Calculated properties

According to r2SCAN, PtPdMn in Pmmm has a formation energy per atom of -0.53 eV atom⁻¹. According to HSE06, Zn2CdTeSe2 in Cc has a calculated lowest direct bandgap of 1.89 eV. At the r2SCAN level, Mn3Be in I4/mmm shows a bulk modulus B of 76 GPa. According to r2SCAN, Pd13Co2Ti3Hf2 in P4/mmm has a bulk modulus B of 195 GPa. According to r2SCAN, Ba4ScCrRu2O12 in P4/mmm has a bulk modulus B of 164 GPa. At the r2SCAN level, La2Ca3As4 in Cmcm (spin-unpolarized) shows an average volume per atom of 28.7 Å^3/atom. At the r²SCAN+U level, NaCr2Tc4O5F13 in C2 shows a bulk modulus B of 50 GPa. According to r2SCAN, BiYSr2Se5 in C2 has a total magnetic moment per atom of 0.00 μ_B/atom.